First-principles data

When SrMgCr$_{2}$O$_{8}$ in P$\bar{3}$m1, No. 164 is calculated with r2SCAN+SOC, the r2SCAN gap with the coupling is 2.82 eV.